[r2SCAN meta-GGA] amorphous InGaZnO4 generated with a cooling rate of 270 K/ps, In atom (with a share of the trapped electrons; neighbours O at 2.16, 2.28, 2.37 and 2.57 Å; nearest metal Zn at 2.99 Å; 2.62 Å from the defect) at interstitial H (charge -1; as a hydroxyl; nearest metals In at 2.4 Å, In at 2.6 Å, Zn at 2.6 Å, Zn at 2.8 Å and Ga at 2.9 Å) (remark: a learned potential made the glass; it may ionize in a larger cell; metals trap two of the electrons, and in HSE06 such forms are almost never as stable as charge +1; includes a lasting rearrangement of the glass): increase in s-electron count within the atomic sphere relative to the same atom without the defect = 0.27
[r2SCAN meta-GGA] non-crystalline In–Ga–Zn oxide with [In]:[Ga]:[Zn] = 3:2:1, In atom (with a share of the trapped electrons; neighbours O at 2.12, 2.21, 2.22 and 2.34 Å; H at 2.11 Å; nearest metal Ga at 2.53 Å; 1.82 Å from the defect) at an O vacancy holding one H (charge -1; as H on metal; the missing O was bonded to 2 In and 1 Ga; nearest metals Ga at 1.7 Å, In at 1.8 Å, In at 2.2 Å, Ga at 3.1 Å and Ga at 3.4 Å) (remark: a learned potential made the glass; it may ionize in a larger cell; metals trap two of the electrons, and in HSE06 such forms are almost never as stable as charge +1): increase in s-electron count within the atomic sphere relative to the same atom without the defect = 0.10